Computed values

Q: What does r2SCAN molecular dynamics give for the recoil ejection of SiF from the surface of Si(100)-(2×1), with one Cl on each dimer atom, then modified (Cl replaced by F: 3.4 per nm²) (kick along the outward normal to the group SiF as a whole, which has 3 Si-Si bonds to the surface and whose Si lies 1.93 Å below the highest atom, 1.18 nm² cell at 0 K) (remark: this method missed its lab check on differences between elements' cohesive energies; the threshold for a recoil of one of its atoms alone could be quite different)?
A: The Eth for recoil ejection is 7.88 eV and the Eth(recoil)/E_removal(frozen atoms) is 1.25.